First-principles data

Tl2Mo9S11 (space group R-3c) was studied in r2SCAN, where its mass per unit volume equals 5.97 g cm⁻³, its E_compound − E_competing phases equals 7 meV per atom, its cohesive energy of the solid equals 4.73 eV/atom and its DOS at EF equals 0.30 per eV per atom.
Within r2SCAN, tetragonal EuHCl (space group #129) is found to have a mass per unit volume of 5.61 g cm⁻³, an E_compound − E_competing phases of -43 meV per atom and a cohesive energy of the solid of 3.71 eV/atom.
Within PBE, a (111)-oriented cubic CrCo3 surface (space group #221) (spin-unpolarized) is found to have a γ_surf of 2.5 J/m^2.
triclinic TiSnF6 (space group #2) was studied in r²SCAN+rVV10, where its E_form equals -3.2 eV/atom.
Within GW (G0W0@r²SCAN), PbGeO3 (space group R-3) (start: r²SCAN) is found to have a calculated band gap of 4.7 eV. As measured, PbGeO3 (phase not stated) has an optical gap of 3.94 eV (powder, nanostructure, flower-like microstructures of nanorods 100-300 nm wide, optical absorption edge).
Within Band-to-band tunnelling model with HSE06 gap and PBE momentum matrix elements, 4H-C (10 µm thick, doping 2e15 cm⁻³) (remark: an upper limit) is found to have a log10 of the tunneling current density at breakdown of -20 A/cm².
Within r²SCAN+rVV10, 2H-PbI2 is found to have an energy cost of exfoliation per unit area (ΔE_exf) of 11.2 meV Å⁻².
rhombohedral LiSmS2 (space group #166) was studied in r2SCAN, where its E_form equals -2.1 eV/atom.